{"formula": "MnCr2O4", "sg": "Fd-3m", "xc": "r2SCAN+U+rVV10", "D_calc [g/cm3]": 4.95, "ΔE vs. competing phases [meV/atom]": -45, "measured": "density 4.951 g/cm³ (spinel, X-ray density)"}
{"formula": "Bi2 Cu1 Fe1 O6", "sg": "R3, rhombohedral", "xc": "r2SCAN+U, with HSE06's ε∞", "static dielectric constant ε0": 44}
{"formula": "MnCo2Al4", "sg": "R-3m", "case": "(11-20) surface", "xc": "r²SCAN", "γ_surf [J/m2]": 1.9}
{"formula": "Ge1 Li1 Sb1 Te3", "sg": "P3m1, trigonal", "xc": "strained cells' stresses (r2SCAN+rVV10)", "longitudinal elastic modulus (AMSET input) [GPa]": 67}
{"formula": "Ni1 Sc2 Si1", "sg": "P21/m, monoclinic", "xc": "r2SCAN+rVV10, for the best-conducting or the mean polarisation", "remark": "above a zero of ε1 at 2.19 eV that is too damped to count", "lowest plasmon energy for the most conductive or the average polarisation [eV]": 15.25}
{"formula": "luzonite-type In0.25Ga0.75N", "xc": "r²SCAN", "formation enthalpy [eV per atom]": -0.5}
{"formula": "Ba2 N3 U1", "sg": "Cmme, orthorhombic", "case": "(001) slab", "xc": "r²SCAN", "γ_surf [J/m2]": 0.4}
{"formula": "Zr3BeN", "sg": "Cmcm", "xc": "r²SCAN", "electrical resistivity of a square nanowire 8 nm wide at room temperature (r2SCAN, with any SOC correction) [micro-ohm cm]": 45.2, "electron momentum relaxation time at room temperature (Drude model) [fs]": 6.85, "ρph(77 K) from Ziman's formula (r2SCAN, with any SOC correction) [micro-ohm cm]": 8.68, "Drude plasma frequency calculated with r2SCAN [eV]": 3.30, "(1/ρ)(dρ/dT) of the phonon-limited resistivity at room temperature in r2SCAN with any SOC correction [% per K]": 0.389, "ratio of worst-direction to best-direction resistivity in r2SCAN, after any SOC correction": 3.14}
{"formula": "Mg3Nb2O8", "sg": "C2/m", "xc": "r²SCAN", "max. principal κL (300 K, BTE, r2SCAN) [W/m·K]": 11.59}
{"formula": "Al1 Ga3 Sr3", "sg": "Imm2, orthorhombic", "xc": "r2SCAN+rVV10", "D_calc [g/cm3]": 4.09, "ΔE vs. competing phases [meV/atom]": 22, "atomization energy per atom [eV per atom]": 3.14, "total density of states (TDOS) at EF [per eV per atom]": 0.59}
{"formula": "Bi1 La3 O7", "sg": "Cmcm, orthorhombic", "xc": "r2SCANh", "magnetic moment per atom [Bohr magnetons per atom]": 0.0}
{"formula": "La2 N2 S1", "sg": "C2/m, monoclinic", "xc": "HSE", "calculated minimum vertical gap between the valence and conduction bands [eV]": 0.69}
{"formula": "Al1 Mo1 Zr1", "sg": "Amm2, orthorhombic", "xc": "r2SCAN, from the optical spectrum", "intraband plasma frequency [eV]": 2.35}
{"formula": "C2 Hf1 N4", "sg": "Pbcn, orthorhombic", "xc": "Boltzmann equation in the hybrid HSE06", "ratio of coherences' conductivity κC to total lattice thermal conductivity at room temperature (Boltzmann equation, HSE06) [%]": 16.06, "HSE06 Boltzmann-transport lattice thermal conductivity anisotropy (highest/lowest direction) at room temperature": 1.65, "HSE06-BTE phonon thermal conductivity at room temperature, minimised over all directions [W/m·K]": 1.74, "mean frequency-normalised phonon linewidth at room temperature from HSE06 Boltzmann transport [%]": 3.46, "average lattice thermal conductivity at room temperature (HSE06) [W/m·K]": 2.18}
{"formula": "Al5O6(BO3)", "sg": "Cmc21", "xc": "r²SCAN", "formation enthalpy [eV per atom]": -3.2}
{"formula": "NaSi2N3", "sg": "Cmc21", "xc": "r²SCAN", "κ_lat along the a axis at room temperature from the phonon Boltzmann equation in r2SCAN [W/m·K]": 34.16, "lattice thermal conductivity along the b axis at room temperature (BTE, r2SCAN) [W/m·K]": 39.92, "lattice thermal conductivity κL in the c direction at room temperature from the phonon BTE with the r2SCAN functional [W/m·K]": 42.20, "thermal-conductivity-weighted median phonon mean free path at room temperature from r2SCAN BTE calculations [nm]": 189.7, "κL (avg., isotopically pure, 300 K, r2SCAN-BTE) [W/m·K]": 38.97, "four-phonon scattering fraction for heat-carrying modes at room temperature from the Boltzmann transport equation with r2SCAN [%]": 5.0}
{"formula": "La3AgSnSe7", "sg": "P63", "xc": "r2SCAN+rVV10", "κ_lat along the a axis at room temperature from the phonon Boltzmann equation in r2SCAN [W/m·K]": 1.00, "lattice thermal conductivity along the b axis at room temperature (BTE, r2SCAN) [W/m·K]": 1.00, "lattice thermal conductivity κL in the c direction at room temperature from the phonon BTE with the r2SCAN functional [W/m·K]": 1.44, "thermal-conductivity-weighted median phonon mean free path at room temperature from r2SCAN BTE calculations [nm]": 24.6, "κL (avg., isotopically pure, 300 K, r2SCAN-BTE) [W/m·K]": 1.16, "four-phonon scattering fraction for heat-carrying modes at room temperature from the Boltzmann transport equation with r2SCAN [%]": 9.8}
{"formula": "P2 Se5", "sg": "P21/c, monoclinic", "case": "(150) slab", "xc": "r2SCAN+rVV10", "γ_surf [J/m2]": 0.2}
{"formula": "In5 La1 Pd1", "sg": "P4/mmm, tetragonal", "case": "(102) slab", "xc": "r2SCAN+rVV10", "γ_surf [J/m2]": 1.0}
{"formula": "Cu1 Li1 O1", "sg": "I4/mmm, tetragonal", "case": "temperature: 300", "xc": "HSE", "lattice thermal conductivity along the c axis at room temperature (BTE, HSE06) [W/m·K]": 6.02}
{"formula": "YCr(BO3)2", "sg": "R-3", "xc": "r2SCAN+U", "formation enthalpy [eV per atom]": -3.0}
{"formula": "Zn4Si2O7(OH)2·H2O", "sg": "Imm2, orthorhombic", "case": "(101) slab", "xc": "r2SCAN+rVV10", "γ_surf [J/m2]": 0.8}
{"formula": "Hf3 O8 Sn1", "sg": "P2, monoclinic", "xc": "r²SCAN", "κ_lat along the a axis at room temperature from the phonon Boltzmann equation in r2SCAN [W/m·K]": 13.00, "lattice thermal conductivity along the b axis at room temperature (BTE, r2SCAN) [W/m·K]": 8.49, "lattice thermal conductivity κL in the c direction at room temperature from the phonon BTE with the r2SCAN functional [W/m·K]": 12.74, "thermal-conductivity-weighted median phonon mean free path at room temperature from r2SCAN BTE calculations [nm]": 58.7, "κL (avg., isotopically pure, 300 K, r2SCAN-BTE) [W/m·K]": 11.48, "four-phonon scattering fraction for heat-carrying modes at room temperature from the Boltzmann transport equation with r2SCAN [%]": 2.9}
{"formula": "Ni7 Pt1 Si8", "sg": "P-1, triclinic", "case": "(1-10) slab, spin polarization neglected", "xc": "r²SCAN", "work function Φ [eV]": 4.5}